crystalline Ir$_3$Hf deposited on a-Al$_2$O$_3$, with 4.5 O/nm² at the interface / r²SCAN (remark: a learned potential made the glass) / work function of the parted electrode 4.642 eV / unrelaxed work of separation 2.873 J/m²
largely disordered MgZn deposited on a-ZrO$_2$, with 2 O/nm² at the interface / r²SCAN (remark: a learned potential made the glass) / work function of the parted electrode 3.910 eV / unrelaxed work of separation 3.287 J/m²
Cu$_3$Ga deposited on a-HfO$_2$ / r²SCAN (remark: a learned potential made the glass) / work function of the parted electrode 4.333 eV / unrelaxed work of separation 1.002 J/m²
crystalline Hf$_3$ZrN$_4$ deposited on a-HfO$_2$ / r²SCAN (remark: a learned potential made the glass) / work function of the parted electrode 2.668 eV / unrelaxed work of separation 2.601 J/m²
crystalline Zr$_3$TiC$_4$ deposited on a-Al$_2$O$_3$, with 2 O/nm² at the interface / r²SCAN (remark: a learned potential made the glass) / work function of the parted electrode 4.479 eV / unrelaxed work of separation 3.092 J/m²
crystalline IrNb deposited on a-HfO$_2$ / r²SCAN (remark: a learned potential made the glass) / work function of the parted electrode 4.282 eV / unrelaxed work of separation 3.529 J/m²
crystalline MoVN2 on amorphous Al2O3 with 7 O/nm² between them / r²SCAN (remark: a learned potential made the glass) / work function of the parted electrode 6.281 eV
crystalline Nb$_3$WC$_4$ deposited on a-HfO$_2$ / r²SCAN (remark: a learned potential made the glass) / work function of the parted electrode 3.745 eV / unrelaxed work of separation 1.659 J/m²
PtSr deposited on a-HfO$_2$ / r²SCAN (remark: a learned potential made the glass) / work function of the parted electrode 2.494 eV / unrelaxed work of separation 2.339 J/m²
In3Mo on amorphous HfO2 / r²SCAN (remark: a learned potential made the glass) / work function of the parted electrode 4.082 eV / unrelaxed work of separation 0.485 J/m²
largely disordered La on amorphous Al2O3 with 2 O/nm² between them / r²SCAN (remark: a learned potential made the glass) / work function of the parted electrode 2.792 eV / unrelaxed work of separation 3.546 J/m²
crystalline Ti$_3$TaC$_4$ deposited on a-Al$_2$O$_3$, with 7 O/nm² at the interface / r²SCAN (remark: a learned potential made the glass) / work function of the parted electrode 5.017 eV